Simulation summary

Q: What does r2SCAN give for VPdAu intermetallic in C2/c?
A: The nearest-neighbour V–Au distance is 2.76 Å and the nearest-neighbour V–Pd distance is 2.76 Å.